Calculated properties

amorphous SiO2 with 4.1 OH per nm², surface O atom (bonded to Si, and to Si of the adsorbate; 0.4 Å below the adsorbate-free surface's top heavy atom) beside the adsorbed product of the step O-SiH(NMe2)2* → O-SiH2(NMe2)* + MeN=CH2 (earlier: SiH(NMe2)3 binds at O-H and loses NMe2 as HNMe2), coverage 0.69 per nm²; r2SCAN+rVV10 (remark: one small patch, and a learned potential made the glass; the surface is metastable, as it has a lower form; the product may have lower forms); oxygen–silicon bond length: 1.61 Å; O–Si bond length to the adsorbate: 1.63 Å